Computed values

Q: What does HSE06 give for Sr4Pd4Sb3As (Imm2)?
A: The computed band gap is 0.00 eV.